DFT results

- silver indium selenide (101) on an antimony telluride (0001) substrate: r2SCAN+rVV10 work of separation 0.25 J/m², shortest distance across 2.99 Å, interface dipole 0.30 eV
- hafnium trisulfide (001) on an yttrium fluoride (010) substrate: r2SCAN+rVV10 work of separation 0.28 J/m², shortest distance across 2.95 Å, interface dipole -0.35 eV
- strontium fluoride (111) on a SrCaSi(001) substrate: r2SCAN+rVV10 work of separation 0.57 J/m², shortest distance across 2.18 Å, interface dipole -0.44 eV
- ScPt3(111) on a manganese(II) fluoride (101) substrate: r2SCAN+rVV10 (remark: this method failed a lab check: work of separation) work of separation 1.46 J/m²